Calculated properties

amorphous Al2O3 bearing 7.2 OH groups per square nanometer, N atom (bonded to 2 N) of intact adsorbed benzotriazole, adsorption density 0.90 nm⁻² by PBEsol ΔSCF on r2SCAN+rVV10 geometries (remark: its lab check passed, but had no case like this; one small patch, and a learned potential made the glass; the surface is metastable, as it has a lower form) -> core-level N 1s binding energy (from the vacuum level of the adsorbate-free surface, calibrated to one measured line) 406.15 eV
Mo(110) surface with a 1/2 ML (2×1) oxygen overlayer in threefold sites, N atom (bonded to 2 C and Zr; one of 2 alike) of intact adsorbed Zr(NMe2)4, adsorption density 0.89 nm⁻² by PBEsol ΔSCF on r2SCAN+rVV10 geometries (remark: its lab check passed, but had no case like this; partly dissociated, with a bond stretched by over 18%; the hole is probably overscreened in this small cell) -> core-level N 1s binding energy (from the Fermi level, calibrated to one measured line) 398.15 eV
bare Ru(0001), N atom (in NH2; bonded to 2 H, and to 2 Ru of the surface) of the adsorbed product of the step NH3 → NH2* + H* (NH3 dissociates at a bond to H), coverage 0.99 per nm² by RPBE ΔSCF on r2SCAN+rVV10 geometries (remark: the product may have lower forms) -> core-level N 1s binding energy (from the Fermi level, calibrated to one measured line) 398.08 eV
α-cristobalite SiO2(101) surface with 4.9 single silanol groups per nm², N atom (in C7H13HfN2; bonded to 2 H and Hf; accepting an H bond from O) of the adsorbed product of the step O-Hf(C5H5)(NMe2)2* + NH3 → O-Hf(C5H5)(NH2)(NMe2)* + HNMe2 (earlier: HfCp(NMe2)3 binds at O-H and loses NMe2 as HNMe2), adsorption density 0.61 nm⁻² by r2SCAN ΔSCF on r2SCAN+rVV10 geometries (remark: its lab check passed, but had no case like this; the product may have lower forms) -> core-level N 1s binding energy (from the vacuum level of the adsorbate-free surface, calibrated to one measured line) 403.80 eV
HfO2(-111) (monoclinic, hydroxylated, 2.3 terminal OH nm⁻² + 2.3 bridging OH nm⁻²), N atom (in C10H24MoN3; bonded to C and Mo, and to Hf of the surface) of the adsorbed product of the step O-H* + Mo(NtBu)2(NMe2)2 → O-Mo(NtBu)2(NMe2)* + HNMe2, adsorption density 0.76 nm⁻² by HSE06 ΔSCF on r2SCAN+rVV10 geometries (remark: its lab check passed, but had no case like this; the product may have lower forms) -> core-level N 1s binding energy (from the vacuum level of the adsorbate-free surface, calibrated to one measured line) 402.04 eV
m-phase HfO2(010) film between TiN(001) contacts, N atom (bonded to 5 Ti at 2.03 to 2.11 Å; in the electrode's outer plane) in a stack by PBEsol ΔSCF on r2SCAN geometries (remark: atoms' shifts narrowly missed their lab check; one small model of the interface; the stack has a lower, rebuilt form) -> core-level N 1s binding energy (from the Fermi level, calibrated to one measured line) 396.86 eV, core-level N 1s binding-energy shift (relative to the mean line inside the electrode) -0.40 eV, initial-state part of the N 1s shift (relative to the mean line inside the electrode) -0.35 eV, final-state (screening) part of the N 1s shift (relative to the mean line inside the electrode) -0.05 eV
NH2- and NH-covered beta-phase Si3N4(0001) (6.0 and 6.0 per nm², respectively), surface N atom (bonded to 3 H and Si; donating an H bond to N, donating an H bond to Se; level with the adsorbate-free surface's top heavy atom) beside reacted H2Se (split into HSe (with no bond to the surface) and H (on N)), adsorption density 0.67 nm⁻² by PBEsol ΔSCF on r2SCAN+rVV10 geometries (remark: its lab check passed, but had no case like this; other products may be lower) -> core-level N 1s binding energy (from the vacuum level of the adsorbate-free surface, calibrated to one measured line) 403.64 eV, core-level N 1s binding-energy shift (relative to the substrate's own line) 3.09 eV
AlN(0001) with its top Al layer fully capped by NH2 and NH3 in a 3:1 ratio, surface N atom (bonded to 3 H and Al; donating an H bond to F, donating 3 H bonds to N; level with the adsorbate-free surface's top heavy atom) beside reacted XeF2 (split into Xe (with no bond to the surface), F (with no bond to the surface) and F (on Al)), adsorption density 1.00 nm⁻² by HSE06 ΔSCF on r2SCAN+rVV10 geometries (remark: its lab check passed, but had no case like this; the slab has an unscreened polarization field; the slab's own field lowers the top's lines by roughly 0.55 eV against the substrate's; other products may be lower) -> core-level N 1s binding energy (from the vacuum level of the adsorbate-free surface, calibrated to one measured line) 402.61 eV, core-level N 1s binding-energy shift (relative to the substrate's own line) 1.85 eV